Calculated properties

InAg$_{6}$Ge in Fmmm
functional: SevenNet-0 (machine-learned potential)
heat of formation: 0.03 eV atom⁻¹